First-principles data

PbSi₃C₃Sn (P3m1), (0001)-plane biaxial strain: +0.8% by r2SCAN+rVV10 → strain normal to the (0001) plane -0.096 %
Ni₃PtGeSi₃ (Pm), uniaxial [100] strain of +2%, laterally clamped by MACE-MPA-0 (machine-learned potential) → energy relative to the unstrained cell 3.963 meV/atom, uniaxial stress, positive in tension 4.634 GPa
WNb6 (Fmmm), -1.2% uniaxial strain along [100] by PBEsol → density of states within about 0.2 eV of the Fermi level 1.190 states/eV per atom, energy relative to the unstrained cell 1.641 meV/atom, uniaxial stress, positive in tension -2.134 GPa
L10 PdNi (P4/mmm), [100]–[001] shear strain: +3.6% by PBEsol → magnetic moment 0.51 μB/atom